PBEsol at r²SCAN's lattice run on cubic GaAs, N_As defect, charge 0, Td symmetry, local vibrational mode: the only one, 3-fold degenerate finished: harmonic wavenumber for a supercell of 64 lattice sites with single-k-point sampling = 440 cm-1
HSE06 run on cubic CdS (F4̄3m), Hᵢ defect, using elemental reference phases for the atomic chemical potentials (remark: not checked against measurements) finished: midgap formation energy = 0.43 eV, defect charge state q (EF at midgap) = 1 e, charge-state +1 formation energy (EF at the VB maximum) = -0.62 eV
ωB97M(2) with measured sublimation enthalpies run on reaction Ru(EtCp)(dmpd)(g) + chd(g) → Ru(s) + cyclo[C(CHCH3)CHCHCHCH](g) + cyclo[CH2CH2CH2CH2CHCH](g) + 2 CH3CCH(g) + 1/2 C2H4(g), chd: 1,3-cyclohexadiene, dmpd: 2,4-dimethylpentadienyl (remark: the same calculation in ωB97M-V missed its lab check) finished: change in enthalpy on reaction, ΔH, at 298 K = 3.98 eV
dielectric-dependent range-separated hybrid r²SCAN run on free-standing GaTe monolayer with Ge at the Ga site finished: lowest-energy charge state for a mid-gap Fermi level = 1 e, largest stable q (signed) = 1 e, stable charge state, min. = -1 e
HSE06 run on diamond (C), V_C-As_C complex, charge 0, spin 1/2, about C2h symmetry, nucleus: C with 3 C at 1.51 to 1.54 Å and 1 As at 2.01 Å, with the most spin, mean of 4 alike finished: ¹³C Fermi contact term a = 60.1 MHz, anisotropic ¹³C HFC A_aniso (A∥ = A_iso + 2A_aniso) = 19.8 MHz, net unpaired spin inside the atomic Voronoi polyhedron = 0.169 electrons, l = 0 projected spin population in the atom's PAW sphere = 0.011 electrons, p contribution to the site's PAW-sphere spin magnetisation = 0.108 electrons
transition-state theory on PBE0-D3(BJ) run on gas-phase reaction Cu(dmap)2 + H2 → CuH(dmap) + Hdmap, dmap: 1-dimethylamino-2-propoxo (remark: not checked against measurements; the saddle lies below the separated products; oxidative addition wasn't searched) finished: log10 of the pseudo-first-order rate constant in s⁻¹ at 100 Pa of co-reactant and 200 °C = -6.8, log10 of the pseudo-first-order rate constant in s⁻¹ at 100 Pa of co-reactant and 300 °C = -5.0, log10 of the pseudo-first-order rate constant in s⁻¹ at 100 Pa of co-reactant and 400 °C = -3.7
r²SCAN ΔSCF run on a-InGaO (In:Ga = 1:1), O atom (of those within 4 Å) whose 1s level changes most at an O vacancy (charge 0) (remark: not checked against measurements; a learned potential made the glass; some sites may ionize in a larger cell; some sites aren't minima in HSE06; some sites include a lasting rearrangement of the glass) finished: ΔEB(O 1s) relative to the O average in the defect-free film (mean of 16 sites) = -0.15 eV, lowest of 16 site-resolved oxygen 1s binding-energy shifts, with the oxygen mean in the defect-free film taken as zero = -0.88 eV, highest O 1s core-level shift among 16 sites, relative to the mean O 1s binding energy of the defect-free film = 1.20 eV, O 1s binding energy shift scatter (1σ, 16 sites) = 0.49 eV
ωB97M-V//r²SCAN+rVV10 run on amorphous WO₃ slab with a surface OH density of 4.1 per nm², modeling the native oxide on tungsten, reaction Hf(NO3)4 → Hf(NO3)3* + NO3*, surface cell area 1.46 nm² (remark: r2SCAN+rVV10 missed its lab check on barriers; one patch of a glass that a learned potential made; the saddle covers only part of the step) finished: activation barrier from the adsorbed state = 0.66 eV, transition-state energy referenced to the reactants at infinite separation = -0.79 eV
HSE06 run on m-HfO₂, Oᵢ-Ti_Hf complex, ground-state structure at each charge state q (remark: not checked against measurements) finished: minimum principal component of the elastic dipole tensor for q = 0 (positive = expansive) = -7.9 eV, P2 (q = 0), elastic dipole tensor eigenvalue with P1 ≤ P2 ≤ P3 (positive for expansion) = -3.0 eV, largest principal value of the elastic dipole tensor in charge state 0 (positive for lattice expansion) = -1.0 eV
LAK + Boltzmann transport with a constant mean free path run on antiperovskite Sc3AlC (Pm-3m), r2SCAN structure (remark: the same calculation in r2SCAN missed its lab check) finished: ordinary low-field Hall coefficient RH at 295 K (negative for electrons) = -94.7 ×10⁻¹⁰ m³/C
r²SCAN-D4//ωB97X-D3(BJ) run on gas-phase electron-impact dissociative ionization FeBr₂(CO) + e⁻ → CO⁺ + FeBr₂ + 2e⁻ (remark: not checked against measurements) finished: thermochemical onset at 0 K = 14.64 eV
r²SCAN+rVV10//rev-vdW-DF2 run on orthorhombic TiSi₂ (111) surface (Fddd), outer planes as cut: Si/Si/Ti/Ti at depths of 0.0/0.9/1.3/2.2 Å, axes: 4.8 × 8.3 × 8.5 Å (remark: not checked against measurements) finished: surface energy = 1.86 J/m2
r2SCAN run on non-polar Pbcn phase of HfO₂ with 6.25% of the cations replaced by Ti, Hf₃₀Ti₂O₆₄ SQS supercell, one configuration, matched to the polar phase's (001) plane at -2% biaxial strain, own lowest-energy orientation (remark: not checked against measurements) finished: calculated VBM–CBM gap (counting any defect levels) = 4.00 eV
LAK on r²SCAN geometries run on a-InZnO (In:Zn = 1:2), Zn atom (bonded to 4 O; 3.46 Å from the defect) at an O vacancy (charge +2; the missing O was bonded to 4 In; nearest metals In at 2.1 Å, In at 2.2 Å, In at 2.4 Å, In at 2.8 Å and Zn at 3.0 Å) (remark: such values missed their lab check; a learned potential made the glass; includes a lasting rearrangement of the glass; the sign means little, as η is near 1) finished: zinc-67 quadrupolar coupling C_Q = 19.0 MHz
r²SCAN+rVV10//rev-vdW-DF2 run on Ir(CH₂CHCH₂)(CO)₃* → Ir(CO)₃* + CH₂CHCH₂* on Ir(111) (remark: this method puts whole depositions too far uphill; a bond is so stretched that an adsorbate may be little more than its pieces; a ligand is bound by another atom than usual) finished: energy of reaction with all species adsorbed separately = -0.44 eV
ωB97X-D3(BJ) run on gaseous Sb(CF3)Cl2⁻, doublet, anion of: dichloro(trifluoromethyl)antimony finished: zero-point energy = 0.408 eV, lowest vibrational frequency in the harmonic approximation = 12 cm-1, harmonic wavenumber of the highest-frequency mode = 1154 cm-1